formula & symmetry & system & theory & remark & defect formation enthalpy ΔH$_{f}$ [eV] \\
\hline
Zn$_{2}$PI & - & neutral zinc monovacancy (3-fold site) in a sheet, 36 atoms per supercell, pure elements as reference & PET-OMat-S (machine-learned potential) & - & 2.84 \\
TiSiC$_{2}$ & P3m1 & neutral silicon monovacancy (site 2 of 2), biaxially strained by -1.5% in the (0001) plane (ordered-cell indices), supercell of 32 atoms, chemical potentials of the pure elements & DFT (LDA) & doubtful: it includes the strain energy of another functional's geometry & 6.42 \\
TiPBr & - & neutral bromine monovacancy in a sheet, 36 atoms per supercell, pure elements as reference & DFT (LDA) & doubtful: it includes the strain energy of another functional's geometry & 3.33 \\
clausthalite (PbSe) & - & neutral selenium-on-lead antisite, supercell of 32 atoms, under selenium-rich conditions & rev-vdW-DF2 & doubtful & 1.38 \\
In$_2$GaAlSb$_4$ & P1, #1 & neutral Va$_{Al}$, 32-atom supercell, referenced to the pure elements & SevenNet-l3i5+D3(BJ) (machine-learned potential) & - & 0.96 \\
GeSiO$_{4}$ & P$\bar{4}$2$_{1}$m & neutral oxygen monovacancy (next to 1 Ge and 2 Si), 24 atoms per supercell, pure elements as reference & DFT-PBEsol & - & 5.21 \\
NiCoSi$_{4}$ & R$\bar{3}$m & neutral cobalt monovacancy, 24 atoms per supercell, pure elements as reference & DFT-r2SCAN & - & 3.08 \\
Sn$_{3}$SiO$_{8}$ & C2/m & neutral tin monovacancy (site 2 of 2), 36 atoms per supercell, pure elements as reference & DFT-PBEsol & doubtful: it includes the strain energy of another functional's geometry & 10.17 \\